{"compound": "TiMnSb", "space_group": "P4/nmm, #129", "system": "(100)-oriented surface, 6.1 Å thick layer", "method": "BLYP", "remark": "doubtful", "density of states within about 0.2 eV of the Fermi level [states/eV per atom]": 0.780, "spin polarisation near the Fermi level [%]": -2.79, "largest spin moment on one atom [μB]": 1.954}
{"compound": "Cu2PS4", "space_group": "I-42m, #121", "system": "(100)-oriented surface, 13.3 Å thick layer", "method": "GGA-PBEsol", "work function [eV]": 5.82}
{"compound": "Sc2CuGa2", "space_group": "C2/m, #12", "method": "HSE06", "calculated band gap [eV]": 0.00}
{"compound": "KTe", "space_group": "P63/mmc", "system": "(11-20) surface, 8.3 Å film", "method": "r²SCAN", "surface energy [J/m²]": 0.27}
{"compound": "K4H3Cl", "space_group": "Cmmm, #65", "method": "HISS", "calculated widest gap near the Fermi level [eV]": 5.153, "calculated gap between filled and empty levels [eV]": 5.153}
{"compound": "Pd4CuAl3", "space_group": "P4/mmm", "method": "r²SCAN", "density of states within about 0.4 eV of the Fermi level [states/eV per atom]": 0.303}
{"compound": "HfSn4SSe9", "system": "freestanding sheet", "method": "MGGAC", "ionization energy [eV]": 6.67}
{"compound": "Sc3Cu", "space_group": "Pnma, #62", "method": "r²SCAN", "lattice constant a [Å]": 6.248, "lattice constant b [Å]": 8.813, "lattice constant c [Å]": 6.073}
{"compound": "AgZn4", "space_group": "C2/m, #12", "system": "(100)-oriented surface, 11.8 Å thick layer", "method": "r2SCAN+D4", "work function [eV]": 4.26}
{"compound": "scheelite-type CaMoO4", "space_group": "I41/a", "method": "GGA-PBEsol", "lattice constant a [Å]": 5.205, "lattice constant c [Å]": 11.30, "measured": "a = 5.22, c = 11.42 Å (powellite, natural mineral)"}
{"compound": "HfAuCu4", "space_group": "F-43m", "method": "GAM", "calculated band gap [eV]": 0.00}
{"compound": "Si7C3", "space_group": "Cm, #8", "system": "point defect Al_Si (site 4 of 7), 1 in every 21 substituted", "method": "SG4", "density of states within about 0.4 eV of the Fermi level [states/eV per atom]": 0.151}
{"compound": "Ru3CoNi2Al6", "space_group": "I4/mmm, #139", "method": "r²SCAN", "lattice constant a [Å]": 4.126, "lattice constant c [Å]": 17.50}
{"compound": "ordered Ga0.75Al0.25As", "space_group": "P3m1, #156", "system": "(11-20)-oriented surface, 8.0 Å thick layer", "method": "PBE0@PBE", "electron affinity [eV]": 3.22}
{"compound": "PtSSe", "space_group": "P-3m1, #164", "system": "freestanding sheet, thickness of 3 layers", "method": "LDA", "remark": "doubtful", "ionization energy [eV]": 5.04}
{"compound": "TiCoAl", "space_group": "Cmcm, #63", "method": "BEEF-vdW", "density of states within about 0.4 eV of the Fermi level [states/eV per atom]": 0.826}
{"compound": "ordered GaTe0.25Se0.25S0.5", "system": "point defect S_Se⁰ in a sheet, periodic cell with 32 atoms", "method": "HSE06", "remark": "doubtful", "electron affinity [eV]": 3.64}
{"compound": "MgPt2Ni", "space_group": "I4/mmm, #139", "system": "(100)-oriented surface, 7.8 Å thick layer", "method": "GGA-PBEsol", "density of states within about 0.2 eV of the Fermi level [states/eV per atom]": 0.995, "largest spin moment on one atom [μB]": 0.631}
{"compound": "ordered In0.75Al0.25As", "space_group": "P3m1, #156", "system": "(11-20)-oriented surface, 6.3 Å thick layer", "method": "r²SCAN", "ionization energy [eV]": 5.50}
{"compound": "MoRh5Ga4", "space_group": "P4/mmm, #123", "system": "(110)-oriented surface, 8.1 Å thick layer", "method": "HSE06", "calculated band gap [eV]": 0.00}
{"compound": "ZrPd5Ag2", "space_group": "I4/mmm, #139", "system": "(100)-oriented surface, 8.1 Å thick layer", "method": "HSE12", "density of states within about 0.2 eV of the Fermi level [states/eV per atom]": 0.169}
{"compound": "Cs2MgFeC6N6", "space_group": "Fm-3m, #225", "system": "point defect V_N⁰, supercell size: 32 atoms, reference: pure elements", "method": "GGA-PBEsol", "formation energy [eV]": 5.37}
{"compound": "TaNb2Ru5", "space_group": "Pbam, #55", "system": "(100)-oriented surface, 10.8 Å thick layer", "method": "PET-MAD-S 1.6 (machine-learned potential)", "surface energy [J/m²]": 3.09}
{"compound": "In6GaSb7", "space_group": "P1", "system": "neutral Li interstitial, 28-atom cell, from the pure elements", "method": "GGA-PBEsol", "remark": "doubtful", "formation energy [eV]": -0.49}